We ran rigid-ion Morse (force field) on Al2BaO6Sn [P4/mmm] (remark: without LO-TO splitting) and found that its highest-frequency Γ mode without LO–TO splitting is 847 cm-1.